Compound & Functional & Remark & ΔE$_{r}$ (each adsorbed species calculated separately) [eV] \\
\hline
scission of C$_{2}$H$_{5}$* into CH$_{3}$CH* and H* on the (011) face of PtSi terminated by Si (axes b < a < c) & RPBE//rev-vdW-DF2 & not checked against measurements & 0.92 \\